[r2SCAN] CsErCdTe3 (space group Cmcm) (remark: 4f moments left out): net spin moment = 0.00 μB per atom
[r2SCAN] Be15Sn16CP32 (space group P-4): net spin moment = 0.00 μB per atom
[r2SCAN] Ni4Pt4Ga (space group I4/mmm): net spin moment = 0.41 μB per atom
[r2SCAN+rVV10] Na12Cd7In (space group Cm): net spin moment = 0.00 μB per atom
[r2SCAN] La2Pt3Si (space group Pmm2): net spin moment = 0.00 μB per atom
[r2SCAN+rVV10] Hf2MoO6 (space group P2_1/c): net spin moment = 0.00 μB per atom
[r2SCAN] Nb2Mo2C3 (space group C2/m): net spin moment = 0.00 μB per atom
[r2SCAN+rVV10] SiO2 (space group C2/m): net spin moment = 0.00 μB per atom
[r2SCANh] Cu18Sc17TiO36 (space group P-3m1) (remark: the magnetic order is undecided): net spin moment = 0.01 μB per atom
[r2SCAN] DyCuOSe (space group P4/nmm) (remark: 4f moments left out): net spin moment = 0.00 μB per atom
[r2SCAN] Y10Pb4C3 (space group I4/mmm): net spin moment = 0.00 μB per atom
[r2SCAN+rVV10] Rb2Pb2O3 (space group I2_13): net spin moment = 0.00 μB per atom
[r2SCAN] SmRh4Sn6 (space group I-42m) (remark: 4f moments left out): net spin moment = 0.00 μB per atom
[HSE06] LiSrP (space group P6_3/mmc): net spin moment = 0.00 μB per atom
[r2SCAN+rVV10] Al2IrO6 (space group P321): net spin moment = 0.00 μB per atom
[r2SCAN0] Y8Al7VO24 (space group P-1) (remark: the magnetic order is undecided): net spin moment = 0.05 μB per atom
[r2SCAN] La10Si8O3 (space group P6/mmm): net spin moment = 0.00 μB per atom
[r2SCAN+rVV10] K2Ag2SnSe4 (space group P2/c): net spin moment = 0.00 μB per atom
[r2SCAN+rVV10] Ag8In7HfTe8Se8 (space group C2) (remark: the magnetic order is undecided): net spin moment = 0.00 μB per atom
[r2SCAN] rock salt LaN (space group Fm-3m): net spin moment = 0.00 μB per atom
[r2SCANh] Mn3TeO6 (space group R-3): net spin moment = 0.00 μB per atom
[r2SCAN+rVV10] Au3InBi2 (space group Cmcm): net spin moment = 0.00 μB per atom
[r2SCAN+rVV10] CuGePS (space group R3m): net spin moment = 0.00 μB per atom
[PBEsol] Bi16FeSn15O56 (space group C2/m) (remark: the magnetic order is undecided): net spin moment = 0.05 μB per atom